Computed values

Task: estimate the GGA-PBEsol result for κ-Fe3AlC in Pm-3m.
Answer: bulk modulus 241 GPa